Simulation summary

At the SevenNet-0 (machine-learned potential) level, Cd2ZnSeTe2 [Imm2] (+2% biaxial strain in the (100) plane) shows a V/N of 32.4 Å³ per atom.